First-principles data

At the transition-state theory on rev-vdW-DF2//r2SCAN+rVV10 level, the reaction Cl* + H* → HCl(g) (recombinative desorption) at two top atoms that surface each other across a trough (Si-Cl and Si-H) on H-terminated Si(110) except at the reaction site (1.25 nm² slab cell) (remark: r2SCAN+rVV10 missed its lab check on barriers; the products lie above the transition state) shows a log10 of the rate constant of crossing the barrier in s⁻¹ (400 °C) of -6.0, a log10 of the rate constant of crossing the barrier in s⁻¹ (600 °C) of -1.4, a log10 of the rate constant of crossing the barrier in s⁻¹ (800 °C) of 1.5 and a log10 of the rate constant of crossing the barrier in s⁻¹ (1000 °C) of 3.5.
According to transition-state theory on rev-vdW-DF2//r2SCAN+rVV10, the etch step (*O)2SiF2 + HF(g) + HF(g) → (*O)SiF3 + *OH + HF(g) (HF breaking the Si-O back bond, with a second HF as the proton's relay) on fluorine-terminated (0001) surface of α-quartz SiO2 (9.7 F atoms per nm²) (periodic slab with a lateral area of 1.44 nm²) (remark: r2SCAN+rVV10 missed its lab check on barriers) has a log10 of the rate constant of crossing the barrier in s⁻¹ (from the adsorbed state, 25 °C) of -3.0, a log10 of the rate constant of crossing the barrier in s⁻¹ (from the adsorbed state, 250 °C) of 2.5 and a log10 of the rate constant of crossing the barrier in s⁻¹ (from the adsorbed state, 600 °C) of 5.4.